Simulation summary

Crystal & Symmetry & Case & Method & Result \\
\hline
Ag2SiTe3 & Cm & - & r2SCAN meta-GGA & volume 30.5 Å³ per atom \\
Heusler Co2MnSi & Fm-3m & calcium atom occupying a cobalt lattice site (Ca_Co), 1 in 16 & PBEsol+DMFT & largest lasting moment of a d shell in the paramagnet 3.373 μB; largest instantaneous moment of a d shell 3.548 μB \\